Computed values

## Zr4C3N (Pm-3m)
r2SCAN results
colour CIELAB (L*): 65
colour CIELAB (a*): 1
colour CIELAB (b*): -2
colour CIELAB (C*): 2